Calculated properties

| compound | symmetry | system | functional | result | experimental value |
|---|---|---|---|---|---|
| trigonal Ge$_{2}$Te$_{3}$ | P-31m | +0.5% uniaxial strain along [0001] | r²SCAN+rVV10 | lattice parameter along the a axis 6.939 Å; length of lattice vector c 7.110 Å; volumetric mass density 5.914 g/cm3; average nearest-neighbor distance ⟨d$_{NN}$⟩ 2.617 Å; minimum distance from Ge to its nearest neighbors 2.415 Å; longest Ge bond length in the first coordination shell 2.933 Å | - |
| Sr2SiO4 | I4/mmm | - | r²SCAN | lattice parameter along the a axis 3.709 Å; length of lattice vector c 12.26 Å; volumetric mass density 5.263 g/cm3; average nearest-neighbor distance ⟨d$_{NN}$⟩ 2.031 Å | Sr2SiO4 (phase not stated): density = 4.506 g/cm³ |